Calculated properties

PBEsol+DMFT predicts that W₂Ir₃Co₃ (P6̄m2) (+1.5% biaxial strain parallel to (112̄0)) has a calculated E_g of 0.00 eV.
rMS-RPBEl predicts that ordered Sn₀.₇₅Ge₀.₂₅ (I4̄2d) (using the InSn₃ cell parameters) has a calculated E_g of 0.00 eV.
HSE06 gives BiSbSi₂O₇ (C2) a calculated E_g of 3.35 eV.
r2SCAN predicts that InGaSSe₂ (P3m1) (using the InSbSSe₂ cell parameters) has a calculated E_g of 0.26 eV.